Simulation summary

| Formula | Space group | System | Method | Remark | Result |
|---|---|---|---|---|---|
| VMnAl2 | - | slab model of the (110) surface, about 12 Å thick, with In for the outermost Al | BEEF-vdW | doubtful | magnetic moment 0.2 μB/atom |
| ordered Cd0.6Zn0.4Se0.8Te0.2 | No. 8 | point defect Vac_Cd⁰ (site 3 of 3), 30-atom cell, from the pure elements | PET-OMAD-S (machine-learned potential) | - | ΔEf 1.5 eV |
| (110) Pb6S5Te surface | No. 10 | 3.7 Å film | r²SCAN | - | E_surf 0.5 J/m^2 |
| (010) ordered Cd0.8Zn0.2Se0.4Te0.6 surface | No. 44 | 8.8 Å film | BEEF-vdW | - | electron affinity (EA) 4.3 eV |